Computed values

Q: What does HSE06 hybrid DFT give for MoCo₂Pt [I4̄m2]?
A: The calculated band gap is 0.0 eV.

Task: estimate the GGA-PBEsol result for Ta₂IrNiSi₄ [Pm].
Answer: calculated band gap 0.0 eV

Q: What does MS1 give for Ba3Cu6Si2Ge [C2/m]?
A: The calculated band gap is 0.0 eV.

Task: estimate the HSE06 hybrid DFT result for Nb₅Ru₆Pd [Immm].
Answer: calculated band gap 0.0 eV

Q: What does HSEsol give for MnFeSi(101̄0) surface [P6̄2m] (16.4 Å thick)?
A: The calculated band gap is 0.0 eV.

Q: What does HSE06 hybrid DFT give for Co₂NiAl₃(1 1 0) surface [P4/mmm] (8.0 Å thick)?
A: The calculated band gap is 0.0 eV.

Task: estimate the HISS result for a (112̄0) thin film of LaNiSi₂ (thickness: approx. 8 Å, indexing: ordered cell).
Answer: calculated band gap 0.0 eV

Q: What does HSE06 hybrid DFT give for Hf₃ZrIn₃ [P6₃/m]?
A: The calculated band gap is 0.0 eV.